Simulation summary

* A15 Nb₃Te: r2SCAN reflection dip wavelength λ_dip 440 nm, reflectance at the dip minimum 56 %
* tetragonal SrNiS₂ (strontium nickel sulfide) (P4/nmm): r2SCAN bulk modulus K 58 GPa